Calculated properties

InBN2 (space group P3m1) by PET-OMat-S (machine-learned potential) (remark: doubtful: the cell is unstable against strain in DFT) => elastic constant C11 -87.32 GPa, elastic constant C12 412.1 GPa, elastic constant C13 101.5 GPa, elastic constant C33 491.1 GPa, elastic constant C44 43.48 GPa